Calculations on Zn on the Pt site (ZnPt) in Cu3 Pt2 (space group C2/m) (1 of 12 replaced) with MACE-MPA-0 (machine-learned potential) yield a substitution energy of -0.60 eV.

With DFT (LDA), we obtain for Bi on the Ge site (BiGe) (site 1 of 7) in Ge7 Sn5 (space group P3m1) (1 of 21 replaced) (remark: doubtful: it includes the strain energy of another functional's geometry) a substitution energy of 0.46 eV.